Computed values

formula & symmetry & case & method & remark & E$_{form}$ [eV] \\
\hline
rhombohedral AuIn$_2$Sn$_2$Sb & R$\bar{3}$m & neutral V$_{In}$, 24-atom supercell, elemental reference states & r²SCAN & doubtful: it includes the strain energy of another functional's geometry & 0.41 \\
trigonal CsCu$_3$S$_2$ & P$\bar{3}$m1 & neutral Cu$_{S}$, 36-atom supercell, elemental reference states & GGA-PBEsol & - & 4.64 \\
monoclinic TiV$_3$O$_8$ & Pm & neutral v$_{O}$ (site 4 of 8), 24-atom supercell, elemental reference states & GGA-PBEsol & - & 4.67 \\
trigonal Cd$_8$S$_3$Se$_5$ & P3m1 & neutral V$_{Cd}$ (site 5 of 8), 48-atom supercell, elemental reference states & GGA-PBEsol & doubtful & 3.43 \\
trigonal Fe$_5$Rh & P$\bar{3}$m1 & neutral V$_{Rh}$, 36-atom supercell, Fe-rich conditions & r²SCAN & doubtful: it includes the strain energy of another functional's geometry & 1.97 \\
orthorhombic Cs$_2$Ag$_2$HfSe$_4$ & C222 & neutral V$_{Hf}$, 36-atom supercell, elemental reference states & r2SCAN+D3(BJ)-ATM & doubtful: it includes the strain energy of another functional's geometry & 7.18 \\
monoclinic RbGeF$_2$Cl & P2$_1$/m & neutral V$_{Rb}$, 40-atom supercell, elemental reference states & HSE & doubtful: it includes the strain energy of another functional's geometry & 5.04 \\
monoclinic In$_5$GaP$_6$ & Cm & neutral V$_{P}$ (site 4 of 6), 36-atom supercell, elemental reference states & r²SCAN & - & 3.09 \\
monoclinic Mn$_2$SnS$_6$ & C2/m & neutral V$_{S}$ (next to 3 Mn), 27-atom supercell, elemental reference states & rVV10 & - & 1.56 \\
tetragonal MnCo$_3$Al$_4$ & P4/mmm & neutral Mn$_{Co}$ (site 1 of 2), 32-atom supercell, elemental reference states & MACE-MPA-0 (machine-learned potential) & - & 0.71 \\
HfTiSi & Pnma & neutral Si vacancy, 24-atom cell, from the pure elements & SevenNet-l3i5 (machine-learned potential) & - & 3.24 \\
CaPd4In2Sn & R-3m & neutral Ca-on-In antisite, 32-atom cell, from the pure elements & HSE & doubtful: it includes the strain energy of another functional's geometry & -0.09 \\
monoclinic BaMgAu$_2$Zn$_2$ & C2/m & neutral V$_{Zn}$, 24-atom supercell, elemental reference states & HSE & doubtful: it includes the strain energy of another functional's geometry & 0.84 \\
CdGa5Al5O16 & Cm & neutral O vacancy (site 12 of 12), 27-atom cell, from the pure elements & LDA & doubtful: it includes the strain energy of another functional's geometry & 5.32 \\
triclinic In$_6$GaNAs$_6$ & P1 & neutral V$_{As}$ (site 5 of 6), 42-atom supercell, elemental reference states & r²SCAN & doubtful: it includes the strain energy of another functional's geometry & 1.79 \\
tetragonal Cd$_2$GeSe$_4$ & I$\bar{4}$ & neutral Cd$_{i}$, 35-atom supercell, elemental reference states & HSE & doubtful: it includes the strain energy of another functional's geometry & 1.84 \\